DFT results

[r2SCAN] Mn2BeAl (space group F-43m): enthalpy of formation = -0.1 eV/atom
[r2SCAN] V4MnFe3 (space group P-4m2), (102)-oriented surface: E_surf = 2.5 J m-2
[r2SCAN] thorium monocarbide (space group C2/m): modulus of rigidity (G) = 57 GPa, Young's modulus E = 141 GPa
[r2SCAN] BaCu3NbO5 (space group P-1): average volume per atom = 14 Å³ per atom
[r2SCAN] Co5Ge (space group P21/m): enthalpy of formation = 0.1 eV/atom
[r2SCAN] Cs4BiB3N6 (space group Im-3m) (remark: the magnetic order is undecided): maximum on-site magnetic moment = 0.18 Bohr magnetons, μ0M = 0.08 T, absolute spin polarisation at the Fermi level = 100 %, energy by which FM order is favored over the best competing order = 1 meV per magnetic atom
[r2SCAN+rVV10] V3Te2Se (space group R-3m): average volume per atom = 21 Å³ per atom
[r2SCAN] half-Heusler YNiSb, (100)-oriented surface, nonmagnetic calculation: E_vac − EF = 3.4 eV